DFT results

HCN adsorbed on Si-terminated NbSi2(10-12) by rev-vdW-DF2 → shortest bond from adsorbate C to surface Si 1.87 Å, shortest bond from adsorbate C to surface Nb 2.37 Å, shortest bond from adsorbate N to surface Si 1.82 Å, shortest bond from adsorbate N to surface Nb 2.28 Å, C-H bond length within the adsorbate 1.10 Å, C-N bond length within the adsorbate 1.40 Å
Cu2O(100) with 5.6 bridging OH per nm² (a model of copper's native oxide) versus methylated amorphous SiO2 (a model of SiOCH), with 2.8 Si-CH3 and 1.4 OH per nm², initial uptake of bis(ethylcyclopentadienyl)ruthenium after the inhibitor acetylacetone (enol) (100 Pa; a layer with a one-molecule gap in each cell wherever it stays), precursor at 10 Pa by transition-state theory on rev-vdW-DF2//r²SCAN+rVV10 (no better than guessing on published processes) (remark: this method missed its lab check on sticking probabilities; first steps on ideal surfaces, not a film's selectivity; one patch of a glass that a learned potential made; the slab may have a lower form; this approach missed its lab check on selectivity; uptake on SiOCH may be too high; uptake on oxidised Cu may be too low) → log10 of the uptake rate on oxidised Cu over that on SiOCH (250 °C) 5.7, log10 of the uptake rate on oxidised Cu over that on SiOCH (350 °C) 4.2
an isolated pair of neutral P and Te atoms, lowest electronic state found, head-on collision, by centre-of-mass energy by scalar-relativistic LDA (remark: not checked against measurements) → distance of closest approach (at 1 eV) 1.745 Å, distance of closest approach (at 3 eV) 1.689 Å, distance of closest approach (at 10 eV) 1.557 Å, distance of closest approach (at 30 eV) 1.357 Å, distance of closest approach (at 100 eV) 1.067 Å, distance of closest approach (at 300 eV) 0.809 Å
adatom-bearing Mo(110), reaction Mo(acac)* → Mo(acac)(g) at the added Mo atom (originally bonded to 4 Mo), periodic surface cell, 1.75 nm² in area by r²SCAN+rVV10 (remark: not checked against measurements; a state may be metastable; another spin state is close in energy) → desorption energy of the etch product 6.75 eV
bare W(110) slab, reaction HfCp2Me2 → Hf(C5H5)2Me* + Me* (HfCp2Me2 = bis(cyclopentadienyl)dimethylhafnium) at a full inhibitor layer of 3-hexyne (bound by hexyne → C6H9* + ½ H2; 3.4 per nm²), 1.48 nm² slab cell, gas phase at 10 Pa by transition-state theory on optB88-vdW//r²SCAN+rVV10 (remark: not checked against measurements; with estimated vibrations) → Arrhenius activation energy of the reaction from the adsorbed state (250 °C) 2.84 eV, log10 of the rate constant of the reaction from the adsorbed state in s⁻¹ (250 °C) -17.4, log10 of the reaction probability per collision (250 °C) -29.1
2-atom Bi cluster adsorbed on H-passivated Si(100)-2×1, one H bonded to every dimer atom, most stable cluster geometry obtained, surface reaction not included by rev-vdW-DF2 (remark: the same calculation in r2SCAN+rVV10 missed its lab check) → binding energy per atom against free atoms (positive if bound) 1.63 eV
the first transition state in the aqueous cleavage of the Si-N bond of Si(NH2)2F-NHSiH3 (a cluster model of silicon nitride) by acetic acid, 3 further explicit waters, etchant at 1 mol/L, associative path; at this point: Si-O forms by ωB97M-V/SMD//B3LYP-D4 → Si-N Wiberg bond order (bond to the leaving group) 0.81, intrinsic atomic orbital charge on the central Si 1.85 e, intrinsic atomic orbital charge on the leaving N -1.20 e, Si-O Wiberg bond order (forming bond) 0.17
orthorhombic Ni₃Sn₂, at the r2SCAN equilibrium geometry, lattice constants ordered b < a < c by r²SCAN + Boltzmann transport with a constant relaxation time (remark: this method missed its lab check on Hall coefficients for a constant mean free path) → ordinary weak-field Hall coefficient at 295 K (negative if electron-like) (field along a) 1.73 ×10⁻¹⁰ m³/C, ordinary weak-field Hall coefficient at 295 K (negative if electron-like) (field along b) 3.56 ×10⁻¹⁰ m³/C, ordinary weak-field Hall coefficient at 295 K (negative if electron-like) (field along c) -0.867 ×10⁻¹⁰ m³/C, ordinary weak-field Hall coefficient at 295 K (negative if electron-like) (averaged over directions) 1.48 ×10⁻¹⁰ m³/C
gaseous SiI(OMe)2, name: iododimethoxosilicon by ωB97X-D3(BJ) → Si-I distance 2.467 Å, Si-O distance (center to ligand) 1.629 Å, I-Si-O angle 110 degrees, O-Si-O angle 105 degrees
the gas-phase dissociation V(OH) → V + OH by B2GP-PLYP-D3(BJ)//ωB97X-D3(BJ) (remark: not checked against measurements; a ground state's spin is unsure) → bond dissociation energy at 0 K 4.25 eV
an isolated pair of neutral Be and V atoms, lowest electronic state found, head-on collision, by centre-of-mass energy by scalar-relativistic MP2 (remark: not checked against measurements; less sure, as one determinant describes the pair poorly) → distance of closest approach (at 10 eV) 1.157 Å
clean AlN(101̄0) surface, N atom (bonded to H and 2 C, and to Al of the surface; donating an H bond to N) of intact adsorbed HNMe2, adsorbed at an areal density of 1.08/nm² by PBEsol ΔSCF on r²SCAN+rVV10 geometries (remark: not checked against measurements) → core-level N 1s binding-energy shift (relative to N bonded to H and 2 C in gaseous HNMe2) 0.39 eV
Al in place of Hf paired with a vacancy of O at the head-to-tail 90° domain wall on (011) in polar orthorhombic (Pca21) HfO2, a twin that exchanges b and c, by the operation (a,c,b), charge +1, defect at (0, 0, 0) and (0.25, -0.25, -0.25) of the non-polar parent's cell, 3-fold O site, one defect per 74 Å² of wall, wall moving with oxygen staying in its cation tetrahedron by LDA on r²SCAN+rVV10 geometries (remark: not checked against measurements; the periodic cell distorts the wall's potential step; the wall slides freely from some places; only estimated from the clean wall's barrier; uncorrected for its images' field, which can attract the wall) → highest overall climb for the wall to pass the defect (easier direction) 0.898 eV, highest overall climb for the wall to pass the defect (harder direction) 0.898 eV
SrTiO₃ perovskite, (001) film clamped to the lattice of SrIrO3, space group Ima2 by DFT-PBEsol (remark: not checked against measurements) → strain energy relative to the stress-free cell 5.1 meV per formula unit, mean in-plane stress (positive if tensile) 1.8 GPa, imposed biaxial strain (positive if tensile) 0.88 %
reaction SiCl* + H* → HCl* + Si* on Co/Si-terminated CoSi(100) precovered with 16.2 Si per nm², slab area 1.17 × 10⁻¹⁴ cm² per cell by r²SCAN+rVV10//rev-vdW-DF2 (remark: the same calculation in rev-vdW-DF2 missed its lab check on clean surfaces' barriers; the surface itself rearranges; the layer rearranges into a lower form than its reference; the barrier may be far too high, as the path may not begin at the reactant's lowest pose; the layer is metastable; the slab's lower magnetic state isn't used) → reverse activation barrier from the separately adsorbed products 1.16 eV
(110)-oriented rutile TiO₂ with a bare surface, reaction Ti* + 4 CH3OH(g) → Ti vacancy holding 4 H + Ti(OCH3)4(g) at a top Ti atom (originally bonded to 5 O), periodic surface cell, 1.15 nm² in area by r²SCAN+rVV10 (remark: this method missed its lab check on which materials etch; sensitive to the slab's thickness) → overall reaction energy per atom removed -0.98 eV
adsorbed OH on NiSi(111) (mixed Ni/Si termination, O precoverage 10.4 nm⁻²), slab area 1.16 × 10⁻¹⁴ cm² per cell by RPBE//rev-vdW-DF2 (remark: the same calculation in rev-vdW-DF2 missed its lab check on clean surfaces; the surface itself rearranges; the layer rearranges into a lower form than its reference; the search may have missed a lower arrangement of the layer; may include a further rebuilding of the surface) → formation energy (against H2O(g) and H2(g)) -0.99 eV, change in adsorption energy from the clean surface (positive if weaker) 0.09 eV
an N vacancy near the interface of Si4O5N2 on Si(001), 0.1 Å into the amorphous Si4O5N2 from interface 2, at a site bonded to 3 Si by TASK (remark: one site in one model; a metastable level in HSE06; the defect moves or rebonds away from this site; includes a wider rearrangement of the stack; the same calculation in HSE06 missed its lab check) → transition level above valence band of Si (0/-1) 0.33 eV
tetragonal Hf₀.₅Zr₀.₅O₂ in P42/nmc with Gd at 3.12% and Sc at 3.12% of the cation sites and O vacancies at 1.56% of the O sites for charge neutrality, relaxed lattice parameters and positions (zero stress), one Hf₁₅Zr₁₅GdScO₆₃ SQS, no configurational averaging by HSE06 on r²SCAN+rVV10 geometries (remark: not checked against measurements; 4f levels left out) → highest filled level relative to the polar Pca21 phase's (aligned at the anions) -0.11 eV, lowest empty level relative to the polar Pca21 phase's (aligned at the anions) 0.76 eV
the aqueous equilibrium [Sn(OH)6]²⁻ + Cl⁻ + H⁺ ⇌ [SnCl(OH)5]²⁻ + H2O by DLPNO-CCSD(T)/CBS//B3LYP-D4 plus ωB97M-V/SMD solvation with no outer waters and a literature proton hydration energy (remark: not checked against measurements, and ωB97M-V/SMD's mean absolute error on binding constants is 8.1 log units) → log10 of the equilibrium constant at 25 °C 15.6
interstitial chlorine in amorphous In₂O₃, charge -1, as a chloride ion, with Cl bonded to In at 2.52 Å, In at 2.68 Å, In at 2.81 Å by DFT (r2SCAN) (remark: a learned potential made the glass) → highest harmonic wavenumber of the defect's atoms, with the host held 260 cm-1, Bader charge of that Cl -0.66 e
reaction 8/7 MoSi2(s) + MoBr4(g) → 3/7 Mo5Si3(s) + SiBr4(g) by rev-vdW-DF2 (remark: this method missed its lab check, putting depositions too far uphill) → electronic reaction energy -1.67 eV, reaction free energy with each gas at 1 bar (200 °C) -1.53 eV, reaction free energy with each gas at 1 bar (300 °C) -1.50 eV, reaction free energy with each gas at 1 bar (400 °C) -1.47 eV
monolayer MoS2, etch step ClF3(g) → ClF2 (near the surface, with no covalent bond to it) + F (on 1 S), where the ClF2 is held as an anion (ClF3 breaking its Cl-F bond), periodic surface cell, 1.40 nm² in area by rev-vdW-DF2//r²SCAN+rVV10 (remark: not checked against measurements) → activation barrier (from the adsorbed state) 0.19 eV, transition-state energy (relative to the separated reactants) -0.19 eV, reverse barrier 0.25 eV, overall barrier (largest rise from any state to a later one) 0.19 eV
subsurface O_i in Pd(111), O coverage of 1.7 atoms/nm², most favorable site at most 2.15 Å beneath the surface by RPBE on rescaled rev-vdW-DF2 geometries (remark: the same calculation in rev-vdW-DF2 missed its lab check on pure metals) → absorption energy (O taken from gaseous H2O minus H2, negative if exothermic) 3.22 eV, energy relative to O on the surface 1.93 eV
orthorhombic Ta₃N₅, Cuᵢ by hybrid DFT (HSE06) (remark: a lower state may be missing; this method missed its lab check on levels) → emission width at 300 K (electron capture at charge +2) 0.49 eV
Pb-substituted polar orthorhombic HfO₂ with Pb on 3.12% of cation sites and 1.56% of the O sites vacant to compensate it, relaxed lattice parameters and positions (zero stress), one Hf₃₁PbO₆₃ SQS, no configurational averaging by hybrid DFT (HSE06) → mean static permittivity (at fixed strain) 21.4, static permittivity along the long axis a (at fixed strain) 19.2, static permittivity along b (at fixed strain) 22.4, static permittivity along the polar axis c (at fixed strain) 22.6
amorphous Si₃N₄ with surface densities of 4.3 NH₂ and 4.3 NH per nm², H2O adsorbed on a full inhibitor layer of CF3COOH (bound by CF3COOH + NH2* → C2O2F3* + NH3; 3.4 per nm²), 1.16 nm² of surface per supercell by transition-state theory on ωB97M-V//r²SCAN+rVV10 (remark: r2SCAN+rVV10 missed its lab check on layers' densities and losses; one patch of a glass that a learned potential made; the slab has a lower form) → Arrhenius activation energy of molecular desorption (250 °C) 0.48 eV, log10 of the rate constant of molecular desorption in s⁻¹ (150 °C) 9.5, log10 of the rate constant of molecular desorption in s⁻¹ (250 °C) 10.6, log10 of the rate constant of molecular desorption in s⁻¹ (350 °C) 11.3, log10 of the rate constant of molecular desorption in s⁻¹ (450 °C) 11.8
InGaZnO₄ in the amorphous phase, O atom (bonded to 2 In, 1 Ga and 1 Zn; 3.91 Å from the defect) at an O vacancy holding one H (charge -1; as H on metal; the missing O was bonded to 1 In, 1 Ga and 1 Zn; nearest metals In at 1.8 Å, Zn at 1.9 Å, Ga at 2.1 Å, In at 2.7 Å and In at 3.5 Å) by LAK on r²SCAN geometries (remark: such values missed their lab check; a learned potential made the glass; it may ionize in a larger cell; metals trap two of the electrons, and in HSE06 such forms are almost never as stable as charge +1) → quadrupole coupling C_Q of ¹⁷O -2.15 MHz
4H-SiC, Ag_Si, polytype 4H, site Si(h), charge state 0, 3 unpaired e⁻, defect conc. 1E20/cm³, avg. over directions by r²SCAN + T-matrix and Boltzmann transport (remark: this method missed its lab check; leaves out scattering by the defect's spin or reorientation) → lattice thermal conductivity at 300 K (free paths limited by boundaries to 20 nm) 25.0 W/(m K), lattice thermal conductivity at 300 K (free paths limited by boundaries to 100 nm) 52.7 W/(m K), lattice thermal conductivity at 300 K (free paths limited by boundaries to 1000 nm) 85.2 W/(m K)
Ti3P in P42/n by rev-vdW-DF2 → shortest P-Ti distance 2.475 Å, shortest Ti-Ti distance 2.674 Å
Ti(NMe2)4 adsorbed on bare InP(110), intact molecule, surface coverage 0.68 nm^-2 by r²SCAN+rVV10 → net Bader charge on the adsorbate 0.11 e, vacuum level shift on adsorption -1.26 eV
the reaction CHNH* → CNH* + H* on Ir(111) by optB88-vdW//rev-vdW-DF2 (remark: not checked against measurements) → reaction energy (each species adsorbed separately) 0.12 eV